First-principles data

[rev-vdW-DF2] ordered WSe0.25Te1.75 (P3m1, no. 156) (remark: doubtful): electron band mass = 0.52 m0
[GGA-PBEsol] Al3 B2 Ga1 N6 (P3m1, no. 156), 10 GPa (remark: doubtful): electron band mass = 0.60 m0